DFT results

r2SCAN predicts that WPt [Pmma] has a Fermi-level density of states of 0.60 per eV per atom. r2SCAN predicts that CePtSi2 [Cmcm] has an unscreened free-electron (Drude) plasma energy of 2.71 eV, a minimum principal-axis bare plasma energy ħω_p,min of 1.86 eV, a lowest plasmon energy of 16.36 eV, a fraction of incident sunlight absorbed by an opaque specimen of 45 %, a luminous transmittance of a 10 nm thick film of 27 % and an energy width ΔE of the hyperbolic window of 0.00 eV. r2SCAN gives Sr2Pd4Sn3Ge [P-4m2] a CIE 1976 lightness of 85, a redness (a*) of -2, a CIELAB b* (+ yellow, − blue) of 19 and a CIELAB chroma C* of 19. r2SCAN predicts that La2H5 [I4_1/amd] has a La 5d partial density of states at the Fermi level per eV per La atom of 0.45, a La 4f partial density of states at the Fermi level per eV per La atom of 0.083 and a H 1s partial density of states at the Fermi level per eV per H atom of 0.007. r2SCAN gives cubic perovskite strontium hafnium oxide a linear pressure coefficient of E_g of 12.3 meV/GPa, a theoretical volumetric deformation potential of the energy gap of -2.15 eV, a theoretical direct-gap volume deformation potential a_V of -0.47 eV and a modulus of hydrostatic compression of 175 GPa. r²SCAN+rVV10 predicts that Y3Te2Se2 [C2/m] has a bulk elastic modulus of 50 GPa. r2SCAN predicts that Pr4CuO7 [C2/m] has a valence-band separation E_v1 − E_v2 within the VBM spin channel of 0.77 eV. r²SCAN+U shifted to the HSE06 gap gives potassium tetrafluoromanganate(III) (KMnF4) [P2_1/c] a refractive index in the long-wavelength limit of 1.53, an ε_inf of 2.36, a refractive index at 589 nm of 1.56, a birefringence in the long-wavelength limit of 0.039, a Δn(589 nm) of 0.033 and a V_d of 26.